Computed values

1. alpha-Al2O3, vacancy on the Al sublattice, spin state with total moment 1 μB for defect charge -2 and 0 μB for defect charge -3: DD-r2SCAN + one-dimensional multiphonon theory with HSE06 coupling (remark: from an extrapolated curve; near or past the s-wave limit, so it only shows fast capture; depends on where the coupling is taken; such values missed their lab check badly, and real capture can be far faster) direct multiphonon capture cross-section at 300 K (hole capture at charge -3) 1.3e-15 cm²
2. amorphous Si3N4 with areal densities of 4.3 × 10¹⁴ NH2/cm² and 4.3 × 10¹⁴ NH/cm², O atom (bonded to Ru, and to N of the surface) of intact adsorbed RuO4, θ = 0.86 nm⁻²: r2SCAN on r2SCAN+rVV10 geometries (remark: one small patch, and a learned potential made the glass; the surface is metastable, as it has a lower form; a bond of the surface opens) Bader charge of O (ground state) -0.58 e